Calculated properties

two-atom system of uncharged Ne and Rb in free space, lowest-energy electronic solution found; scalar-relativistic r2SCAN; E(HOMO) at a distance of 0.2 Å: -4.07 eV; E(HOMO) at a distance of 0.25 Å: -4.30 eV; E(HOMO) at a distance of 0.3 Å: -3.42 eV; E(HOMO) at a distance of 0.35 Å: -4.50 eV; E(HOMO) at a distance of 0.4 Å: -4.10 eV; E(HOMO) at a distance of 0.45 Å: -3.78 eV
two-atom system of uncharged Si and Tl in free space, lowest-energy electronic solution found; scalar-relativistic r2SCAN; E(HOMO) at a distance of 2 Å: -4.48 eV; E(HOMO) at a distance of 2.2 Å: -4.70 eV; E(HOMO) at a distance of 2.4 Å: -4.83 eV
two-atom system of uncharged Pd and Pt in free space, lowest-energy electronic solution found; scalar-relativistic r2SCAN; E(HOMO) at a distance of 1.5 Å: -3.90 eV; E(HOMO) at a distance of 1.6 Å: -4.14 eV; E(HOMO) at a distance of 1.8 Å: -4.42 eV; E(HOMO) at a distance of 2 Å: -4.84 eV; E(HOMO) at a distance of 2.2 Å: -5.25 eV
an isolated pair of neutral As and Ba atoms, lowest electronic state found; scalar-relativistic r2SCAN; E(HOMO) at a distance of 0.3 Å: -3.21 eV; E(HOMO) at a distance of 0.35 Å: -2.16 eV; E(HOMO) at a distance of 0.4 Å: -3.93 eV; E(HOMO) at a distance of 0.45 Å: -3.36 eV; E(HOMO) at a distance of 0.5 Å: -3.25 eV; E(HOMO) at a distance of 0.6 Å: -4.02 eV
two-atom system of uncharged Sc and Tc in free space, lowest-energy electronic solution found; scalar-relativistic r2SCAN; E(HOMO) at a distance of 2 Å: -3.87 eV
two-atom system of uncharged S and Mo in free space, lowest-energy electronic solution found; scalar-relativistic r2SCAN; E(HOMO) at a distance of 1.8 Å: -3.87 eV; E(HOMO) at a distance of 2 Å: -4.29 eV
two-atom system of uncharged P and Lu in free space, lowest-energy electronic solution found; scalar-relativistic r2SCAN; E(HOMO) at a distance of 0.25 Å: -4.49 eV; E(HOMO) at a distance of 0.3 Å: -5.10 eV; E(HOMO) at a distance of 0.35 Å: -4.90 eV; E(HOMO) at a distance of 0.4 Å: -3.68 eV; E(HOMO) at a distance of 0.45 Å: -4.15 eV; E(HOMO) at a distance of 0.5 Å: -3.69 eV
two-atom system of uncharged K and Cd in free space, lowest-energy electronic solution found; scalar-relativistic r2SCAN; E(HOMO) at a distance of 1.2 Å: -2.79 eV; E(HOMO) at a distance of 1.3 Å: -2.72 eV; E(HOMO) at a distance of 1.4 Å: -2.63 eV; E(HOMO) at a distance of 1.5 Å: -2.53 eV; E(HOMO) at a distance of 1.6 Å: -2.44 eV; E(HOMO) at a distance of 1.8 Å: -2.27 eV